{"formula": "FeIr6Nb", "sg": "P-6m2", "xc": "LDA", "remark": "not the ground state; doubtful: it includes the strain energy of another functional's geometry", "mixing energy relative to NbIr3 and FeIr3 in the P63/mmc structure [meV per atom]": 30.68}